Simulation summary

Ga5N2Sb2As (C2)
functional: DFT (PBEsol)
calculated bandgap: 0.00 eV

ordered Mg0.2Hg0.6Zn0.2Te (Imm2), neutral antisite Zn on the Hg sublattice (site 3 of 3), 30 atoms/cell
functional: DFT (PBEsol)
mean outward relaxation of the nearest neighbours around the defect: -0.160 Å
maximum change in position of a host atom: 0.176 Å